the reaction (EtCp)* + O* → cyclo[C(CHCH3)CHCHCHCH]* + OH* on Ru(10-11) / r2SCAN+rVV10//rev-vdW-DF2 (remark: the same calculation in rev-vdW-DF2 missed its lab check) / activation barrier with respect to the separately adsorbed reactants: 1.29 eV